compound & symmetry & functional & result \\
\hline
SrZrAsN & P4/nmm & r2SCAN meta-GGA & mass per unit volume 4.93 g/cm³; E_coh per atom 5.33 eV/atom; density of states at the Fermi energy 0.037 per eV per atom \\
Al4CO4 & Cmc2_1 & HSE06 hybrid DFT & computed direct band gap 5.00 eV \\